Simulation summary

- Al(CH3)2 on Al/Ni-terminated NiAl(110) with 5.3 preadsorbed CH3 per nm², lateral cell area: 0.94 nm²: rev-vdW-DF2 (remark: this method missed its lab check on clean surfaces) reaction energy of formation from solid aluminum, gaseous CH4 and gaseous H2 0.13 eV, ΔE_ads relative to the clean surface (positive = weaker adsorption) -0.08 eV